DFT results

NbTi3N4 (Pmmm), fixed HfTi3N4 cell by MS-PBEl -> electronic density of states near the Fermi level (within about 0.2 eV) 0.408 states/eV per atom